At the HSE06-D3//r²SCAN+rVV10 level, Hf(NEt2)4 adsorbed on amorphous SiO2 with 4.1 Si-CH3 per nm² (associative (non-dissociative) adsorption at 0.34 nm⁻²) (remark: not checked against measurements; one small patch, and a learned potential made the glass) shows a binding energy to the surface (negative if bound) of -0.95 eV.
At the r²SCAN+rVV10//rev-vdW-DF2 level, MoBr3 adsorbed on Mo(110) precovered with 5.3 Br per nm² (1.12 nm² cell) (remark: the same calculation in rev-vdW-DF2 missed its lab check on clean surfaces) shows a ΔE_ads (negative for stable adsorption) of -4.05 eV.
According to HSE06-D3//r²SCAN+rVV10, N2 adsorption on Si(100)-2×1 with a single Cl on each atom of every dimer (associative (non-dissociative) adsorption at 0.85 nm⁻²) (remark: not checked against measurements) has a binding energy to the surface (negative if bound) of -0.11 eV.
At the rev-vdW-DF2//r²SCAN+rVV10 level, Ta(NMe2)5 adsorbed on hydroxylated monoclinic HfO2(-111), with 2.3 terminal OH, 2.3 bridging OH and 2.3 H2O per nm² (coverage 0.76 per nm², intact) (remark: not checked against measurements) shows a binding energy to the surface (negative if bound) of -0.74 eV.